First-principles data

## HfIrCu4 (space group F-43m), Nb_Hf center, 1 in 4
BEEF-vdW results
substitution energy: 0.8 eV

## SrAu2ZnSn (space group I-4m2), (100) surface plane, 4.4 Å film
DFT-HSE06 results
remark: doubtful: it includes the strain energy of another functional's geometry
specific surface energy: 0.8 J/m2